First-principles data

| Crystal | System | Method | Remark | Initial-state O 1s binding-energy shift (relative to its element's mean in the defect-free film) [eV] | Initial-state O 1s binding-energy shift (relative to the same atom without the defect) [eV] |
|---|---|---|---|---|---|
| a-InGaZnO$_{4}$ (cooling rate 270 K/ps) | O atom (bonded to 1 Ga and 3 Zn; 2.65 Å from the defect) at an O vacancy (charge +2; the missing O was bonded to 1 In, 1 Ga and 2 Zn; nearest metals In at 2.4 Å, Zn at 2.4 Å, Ga at 2.6 Å, Zn at 3.0 Å and Zn at 3.2 Å) | DFT (r2SCAN) | not checked against measurements; a learned potential made the glass; without the cell's charged background, about 0.2 eV higher per unit of positive charge; with the core hole its sign may differ | 0.36 | 0.26 |